With r²SCAN, we obtain for S-site P in Pt1 S1 Te3 Ti1 (P3m1, No. 156) (1 in every 4 substituted) a density of states within about 0.4 eV of the Fermi energy of 0.364 states/eV per atom, a total spin magnetic moment of the cell of 0.000 Bohr magnetons and a maximum local spin moment of 0.000 Bohr magnetons.
Calculations on Pt2 S2 Se4 Ta1 (Cm, No. 8) with TASK yield a density of states within about 0.4 eV of the Fermi energy of 0.358 states/eV per atom.
Calculations on Rh-site Ru in Al3 Mg2 Rh1 (R-3m, No. 166) (1 in every 4 substituted) with GGA-PBEsol yield a density of states within about 0.4 eV of the Fermi energy of 0.363 states/eV per atom.
Calculations on Co7 Fe1 Ni2 (P3m1, No. 156) with MGGAC yield a density of states within about 0.4 eV of the Fermi energy of 0.712 states/eV per atom, a near-EF spin polarization of -64.81 % and a maximum local spin moment of 2.810 Bohr magnetons.
Calculations on Cu8 Ti1 (I4/mmm, No. 139) with HSE06 yield a density of states within about 0.4 eV of the Fermi energy of 0.467 states/eV per atom.
Calculations on a neutral Al antisite on the Sc site (8-fold site) in Ag2 Al1 Sc4 Zn1 (R-3m, No. 166) (cell size N_atoms = 32) with optPBE-vdW yield a density of states within about 0.4 eV of the Fermi energy of 0.914 states/eV per atom.
With r²SCAN+rVV10, we obtain for the neutral Y vacancy in Cu2 Rh3 Y1 (P6/mmm, No. 191) (cell size N_atoms = 36) a density of states within about 0.4 eV of the Fermi energy of 0.975 states/eV per atom.
With GGA-PBEsol, we obtain for Sn substituting for Bi in Bi2Pd (Pa-3) (1 in 16) a density of states within about 0.4 eV of the Fermi energy of 0.487 states/eV per atom.